bixbyite indium oxide (Ia-3), Ga_In-W_In, +3 charge state, on the indium site with 6 oxygen neighbors between 2.13 and 2.23 Å / r2SCAN meta-GGA (remark: such values missed their lab check) / initial-state O 1s core-level binding energy shift relative to the pristine crystal for an atom 1.1 Å from the defect center: 1.49 eV / initial-state O 1s core-level binding energy shift relative to the pristine crystal for an atom 1.5 Å from the defect center: 1.96 eV / initial-state O 1s core-level binding energy shift relative to the pristine crystal for an atom 2.4 Å from the defect center: 1.16 eV / initial-state O 1s core-level binding energy shift relative to the pristine crystal for an atom 2.6 Å from the defect center: 1.14 eV / initial-state O 1s core-level binding-energy shift relative to the perfect crystal (single atom 2.8 Å from the defect center, lower value of the 2 inequivalent sites at that distance): 1.48 eV / initial-state O 1s core-level shift (CLS, binding-energy scale) from pristine bulk for one atom in the shell 2.8 Å from the defect center, higher in value of the shell's 2 site classes: 2.02 eV
monoclinic hafnium oxide, Nb_Hf-V_O, charge -3, spin 1, on the O site with 3 Hf at a mean 2.08 Å, about C1 symmetry, nucleus: Nb with 4 O at 2.10 to 2.24 Å and 1 Hf at 2.78 Å, part of the defect and with the most spin / HSE06 hybrid DFT (remark: transition-metal guests' couplings missed their lab check; the ground state is unsure; much of the isotropic part may be the PAW potential's error; the PAW potential put a test molecule's isotropic part far off; the orbital term is left out, and may be large) / isotropic part of the ⁹³Nb hyperfine tensor: -46.7 MHz
W/Al(111) (single adatom, 1.5% biaxial compression) / transition-state theory on r2SCAN+rVV10 (remark: not checked against measurements; the adatom is metastable, as it's lower once it enters or rearranges the surface; the prefactor is assumed, and may be tenfold off; only a scale, as the barrier is under 3 kT) / jump rate per path along the easiest diffusion direction at 250 °C: 7.4e+11 s⁻¹ / jump rate per path along the easiest diffusion direction at 400 °C: 1.7e+12 s⁻¹
amorphous mixed oxide of indium, gallium and zinc in the atomic proportions 4:1:1, O atom (neighbours Zn at 2.05 Å (which has 4 O), In at 2.15 Å (5 O), In at 2.16 Å (6 O), In at 2.41 Å (6 O); 2.56 Å from the defect) at an O vacancy (charge +2; the missing O was bonded to 3 In and 2 Zn; nearest metals In at 2.3 Å, Zn at 2.5 Å, In at 2.5 Å, Zn at 2.5 Å and In at 2.6 Å), broadening = 1 eV, energy calibrated to expt. ZnO peak / LAK with a full core hole on r2SCAN geometries (remark: such values missed their lab check; a learned potential made the glass; includes a lasting rearrangement of the glass) / onset energy of the oxygen K-edge NEXAFS spectrum at the 0.25 Mb level: 531.48 eV / O K-edge XAS centroid (528–548 eV): 537.84 eV / O K-edge XAS peak position (1st of 2 peaks): 534.3 eV / hν at the 2nd of 2 O K-edge absorption maxima: 538.2 eV
Y2Si2O7 (amorphous), one H2 molecule / transition-state theory on rev-vdW-DF2 on r2SCAN+rVV10 geometries (remark: not checked against measurements; a learned potential made the glass; uncertain by an order of magnitude or more; a real film may be far more permeable; in some cells a lower path may be missing) / base-10 logarithm of the dilute-gas permeability P in mol/(m s Pa) at 25 °C, median across 5 cells: -40.1 / base-10 logarithm of the dilute-gas permeability P in mol/(m s Pa) at 200 °C, median across 5 cells: -30.3 / base-10 logarithm of the dilute-gas permeability P in mol/(m s Pa) at 400 °C, median across 5 cells: -25.3 / base-10 logarithm of the dilute-gas permeability P in mol/(m s Pa) at 900 °C, median across 5 cells: -20.2
TS of the protolysis Sn(CH3)3I(g) + HI(g) → Sn(CH3)2I2(g) + CH4(g), singlet pathway / ωB97X-D3(BJ) / Sn-C distance (breaking bond): 2.28 angstrom / Mayer bond order of the scissile tin–carbon bond: 0.72 / H-I distance (breaking bond): 1.91 angstrom / Mayer bond order of the scissile hydrogen–iodine bond: 0.53 / interatomic distance R(Sn-I) of the incipient bond: 3.27 angstrom / MBO of the forming Sn–I bond: 0.30
amorphous InGaZnO4 (cooled at 3 K/ps), Zn atom (bonded to 4 O; 3.73 Å from the defect) at an O vacancy with one H 3.7 Å away (charge -1; as H on metal; the missing O was bonded to 1 In, 1 Ga and 2 Zn; the metals nearest to the vacant site are Ga at 1.2 Å, Ga at 1.7 Å, Ga at 2.8 Å, Zn at 3.0 Å and In at 3.3 Å) / HSE06 on r2SCAN geometries (remark: such values missed their lab check; a learned potential made the glass; it may ionize in a larger cell; metals trap two of the electrons, and in HSE06 such forms are almost never as stable as charge +1) / ⁶⁷Zn quadrupole coupling constant (C_Q): -22.7 MHz
a-SiO2 with 4.1 F atoms/nm², etch step (*O)3SiF + HF(g) → (*O)2SiF2 + *OH (HF breaking the Si-O back bond), reacting Si: initial d(Si-F) = 1.56 Å, d(Si-O) = 1.61, 1.62, 1.64 Å, 1.64 Å bond broken, 1.45 nm² supercell / RPBE//r2SCAN+rVV10 (remark: r2SCAN+rVV10 missed its lab check on barriers; one patch of a glass that a learned potential made; one site of one small amorphous model; the surface is metastable, as it has a lower form) / intrinsic activation barrier (referenced to the adsorbed reactants): 1.21 eV / ΔETS vs. isolated reactants: 1.25 eV / reverse barrier height: 2.48 eV / overall forward barrier (maximum energy rise between any two states in reaction order): 1.25 eV
tantalum (P42/mnm), C_i, minimum-energy position, 7 Ta around C, diamond as the C source / PBEsol on rescaled r2SCAN geometries (remark: the same calculation in r2SCAN missed its lab check on heats of solution) / energy of solution ΔE_sol (ZPE not included): -0.73 eV
O_i at an asymmetric Σ27 GB in bcc W ((1 -4 1)/(-11 -4 5), 35.4°), rank 63 among 88 sites, lowest MLIP energy first, solute density 0.78 nm⁻² / RPBE (remark: not checked against measurements) / ΔE_seg (reference: solute at its most stable site in bulk W, negative = favourable): -0.83 eV
gaseous SiEtF2, name: ethyldifluorosilicon / binary-encounter-Bethe (BEB) theory on Hartree-Fock orbitals with an ωB97M-V threshold (remark: this method missed its lab check) / maximum total EI cross section: 9.56 Å²
zinc-blende indium phosphide, C_P-O_P, charge 0, Cs symmetry, local vibrational mode: the 3rd highest of 6, mainly a stretch of In-C / r2SCAN meta-GGA (remark: the structure may be metastable in r2SCAN) / Δω_harm (¹²C→¹³C at defect C): -17.8 cm⁻¹
reaction of [CrO2(OH)2] with C3H4O4 in water to give [CrO2(C3H3O4)(OH)] and H2O, ligand, in any protonation state: malonate / PBE0-D3(BJ)/SMD//B3LYP-D4 with no outer waters (remark: not checked against measurements, and ωB97M-V/SMD's mean absolute error on binding constants is 9.3 log units) / base-10 logarithm of the equilibrium constant at 25 °C: -4.8
α-tin monoxide, N_O-V_O, C1 geometry, q = +1 / PBEsol at r2SCAN's lattice / interatomic distance d_N–Sn from the defect N, averaged over 2 adjacent Sn atoms: 2.151 angstrom
Ru(CH3)Cp(CO)2 adsorbed on Ru(0001) precovered with 7.5 CO per nm², simulation cell of 1.59 nm² in the surface plane / rev-vdW-DF2 / q_ads (Bader): -0.51 e / change in surface work function after adsorption: -0.76 eV / wavenumber of the stiffest harmonic adsorbate mode: 3166 cm⁻¹
gaseous AlMe(NMe3), name: methyl(trimethylamine)aluminium / binary-encounter-Bethe (BEB) theory on G0W0 levels//ωB97X-D3(BJ) (remark: not checked against measurements) / total ionization cross section at an incident electron energy of 50 eV: 18.8 Å² / total ionization cross section at an incident electron energy of 70 eV: 19.2 Å² / total ionization cross section at an incident electron energy of 100 eV: 18.2 Å² / total ionization cross section at an incident electron energy of 200 eV: 13.9 Å² / total ionization cross section at an incident electron energy of 500 eV: 7.93 Å² / total ionization cross section at an incident electron energy of 1000 eV: 4.75 Å²